First-principles data

Ru(CH<sub>2</sub>CHCHCH<sub>2</sub>)(CO)<sub>3</sub>* dissociation to Ru(CH<sub>2</sub>CHCHCH)(CO)<sub>3</sub>* + H* on CO/Ru(0001) with 7.5 CO species/nm², 1.59 nm² surface supercell by r²SCAN+rVV10//rev-vdW-DF2 (remark: the same calculation in rev-vdW-DF2 missed its lab check on clean surfaces' barriers; it binds differently on the clean surface) -> energy of the transition state less that on the clean surface, both relative to the gas 1.76 eV
decomposition of *(CH3)2NNH2 to *N(CH3)2 and *NH2 on NH-modified Mo(110) (NH coverage 10.7 nm⁻²), cell cross-section 1.12 nm^2 by optB88-vdW//rev-vdW-DF2 (remark: the same calculation in rev-vdW-DF2 missed its lab check on clean surfaces' barriers; it binds differently on the clean surface; further bonds break past the saddle) -> energy of the transition state less that on the clean surface, both relative to the gas 1.50 eV